La₁₅Mg₄In (P4/mmm) by r2SCAN -> energy width ΔE of the hyperbolic window 0.00 eV, interband ε_2 averaged over 800–2500 nm 42